TcO(SO4)·H2O (C2/m) was studied in DFT-r2SCAN, where its volumetric mass density equals 3.21 g/cm³, its E_compound − E_competing phases equals 3 meV/atom and its cohesive energy of the solid equals 4.42 eV atom⁻¹.